Computed values

Formula & Functional & Result \\
\hline
SiHN(CH3)2 on the Co/Si-terminated (110) surface of CoSi2 & rev-vdW-DF2 & d(Si_ads–Co_surf), shortest 2.23 Å; nearest-neighbor distance from adsorbate Si to surface Si 2.53 Å; C–N bond length in the adsorbate 1.46 Å; N–Si bond length in the adsorbate 1.72 Å; Si–H bond length in the adsorbate 1.49 Å \\
SiHCl on the Co/Si-terminated (100) surface of CoSi & rev-vdW-DF2 & d(Si_ads–Co_surf), shortest 2.28 Å; nearest-neighbor distance from adsorbate Si to surface Si 2.60 Å; d(Cl_ads–Co_surf), shortest 2.44 Å; Si–H bond length in the adsorbate 1.50 Å; Si–Cl bond length in the adsorbate 2.24 Å \\